SiSn [R-3m], neutral Si vacancy (next to 4 Sn), 32-atom cell by AM05 → computed gap between filled and empty levels 0.000 eV
GaIn5N6 [P3m1], neutral N vacancy (site 5 of 6), 36-atom cell, from the pure elements by PET-OMat-S (machine-learned potential) → defect formation energy 1.3 eV
zinc-blende CdSe [F$\bar{4}$3m], (110)-oriented surface, 11.0 Å film by r2SCAN+D4 → ionization energy 6.0 eV; vs observed: CdSe (wurtzite, P63mc): ionisation energy = 6.62 eV ((110) face, photothreshold)
TiTa3C4 [Pmmm], Sc substituting for Ta (site 2 of 2), 1 in 12 by PBE (remark: doubtful) → substitution energy -0.5 eV
N$_{2}$TaV [Imm2], (100)-oriented surface, 8.5 Å film by r2SCAN → computed band gap 0.0 eV
AlCuTe$_{2}$ [R3m], neutral point defect Cu$_{\mathrm{i}}$, 28-atom cell, from the pure elements by PBEsol → defect formation energy 0.7 eV
C$_{2}$In$_{2}$NaTl [P$\bar{6}$m2] by PBEsol → lattice constant a 3.715 Å, lattice constant c 9.916 Å
tetrataenite (FeNi), (101)-oriented surface, 6.2 Å film by PBE → density of states within about 0.2 eV of the Fermi level 0.916 states/eV per atom, spin polarisation near the Fermi level -66.17 %, largest spin moment on one atom 2.784 μB
Pd$_{2}$TiZn [P4/mmm], (110)-oriented surface, 9.1 Å film by PBEsol → surface energy 1.4 J/m2
Cl$_{4}$MgZn [C2/m] by HSE06@PBE → computed smallest direct gap 5.913 eV
AsIn$_{4}$P$_{3}$ [P$\bar{4}$3m], neutral point defect Va$_{\mathrm{P}}$, 32-atom cell, from the pure elements by LDA (remark: doubtful: it includes the strain energy of another functional's geometry) → defect formation energy 2.9 eV
CsCNS [Pnma], (100) surface, 4.0 Å film by r2SCAN → mean distance to the nearest neighbour 1.769 Å, distance between the film's outermost nuclei 3.848 Å, shortest distance between two atoms 1.185 Å
C$_{2}$GeSi$_{3}$ [Cc] by PBEsol → bulk modulus 152 GPa
Na3TaSb2O9 [P-3m1] by SevenNet-l3i5 (machine-learned potential) → volume 12 Å³/atom
BaS$_{2}$Sn, (010)-oriented slab, about 12 Å thick by LDA → electron affinity 2.3 eV
Al$_{2}$AsSb [R3m] by PET-OMAD-S (machine-learned potential) → bulk modulus 57 GPa